## hcp-Ru STGB (101̄2)[12̄10] with F solute, area per solute atom of 0.69 nm²
r²SCAN results
remark: not checked against measurements
surface binding energy of the solute relative to a substitutional site in bulk Ru, negative for binding, for the site inherited from the cleaved boundary: -4.02 eV

## Cu at the Ru(0001)/TiN(111) coincidence interface with N-terminated TiN, Γ = 1/1.01 atoms/nm², 16:13 interface supercell, twisted by 13.9°, TiN lattice strained 0.3% and 0.3%
r²SCAN results
remark: not checked against measurements; an idealized interface, with no sites tried inside the TiN
fracture-surface segregation energy of a solute from a substitutional site in bulk Ru to the TiN fracture surface, negative if bound: -1.00 eV